{"formula": "Cr3F8", "sg": "Cmmm", "xc": "r2SCAN+U", "net magnetic moment μ [Bohr magnetons per atom]": 0.0}
{"formula": "rubidium manganese telluride (Rb2Mn3Te4)", "sg": "Ccce", "xc": "r2SCAN+rVV10", "net magnetic moment μ [Bohr magnetons per atom]": 0.0}